monoclinic hafnium oxide, pair made of carbon at the oxygen position and silicon at the hafnium position (CO–SiHf), 4-coordinate O site, mean O–Hf bond length 2.20 Å, spin-only moments 1 μB (charge +1) and 0 μB (charge 0) | hybrid DFT (HSE06) (remark: it has rearranged away from the named sites; one charge is never the lowest (negative U); the host also self-traps holes; such energies were too low in their lab check) | vertical emission energy if radiative (hole capture at charge 0): 2.34 eV | vertical photoionization energy (hole release from charge +1): 4.72 eV